{"formula": "LaTlI (lanthanum thallium iodide)", "case": "Sc_La center in a sheet, 1 in 8", "xc": "HISS", "theoretical maximum gap around the Fermi energy [eV]": 0.531, "theoretical energy of the lowest unoccupied state relative to the highest occupied state [eV]": 0.531}
{"formula": "Ge1 Na1 P1", "sg": "P3m1", "case": "Ge_P⁰ center, 72-atom cell", "xc": "HSE06", "theoretical maximum gap around the Fermi energy [eV]": 0.550, "net μ_spin per cell [μ_B]": 1, "maximum site-projected spin moment [μ_B]": 0.142}
{"formula": "HgO (mercury oxide)", "sg": "C2/c", "case": "Zn_Hg center, 1 in 18", "xc": "HSE06+D3(BJ)", "theoretical maximum gap around the Fermi energy [eV]": 2.455, "theoretical energy of the lowest unoccupied state relative to the highest occupied state [eV]": 2.455, "experiment": "undoped HgO (montroydite, Pnma): band gap = 1.9 eV"}
{"formula": "SiGe", "sg": "Pmmn", "case": "neutral Si-on-Ge antisite, 32-atom cell", "xc": "r2SCAN", "theoretical maximum gap around the Fermi energy [eV]": 0.429, "theoretical energy of the lowest unoccupied state relative to the highest occupied state [eV]": 0.429, "experiment": "Si0.5Ge0.5 (alloy, amorphous): optical gap = 1.43 eV (film, hydrogenated a-Si,Ge:H, about 50 at.% Ge, magnetron sputtered, Tauc plot)"}